Computed values

| crystal | case | functional | remark | log10 of the equilibrium fractional coverage by the intact molecule at 250 °C, ignoring reactions |
|---|---|---|---|---|
| hydroxylated m-HfO2(-111) (2.3 terminal OH/nm², 2.3 bridging OH/nm²) | tricarbonyl(2,3-dimethylbutadiene)ruthenium adsorbed, 1.31 nm² cell, gas at 10 Pa | transition-state theory on ωB97M-V//r2SCAN+rVV10 | not checked against measurements | -5.2 |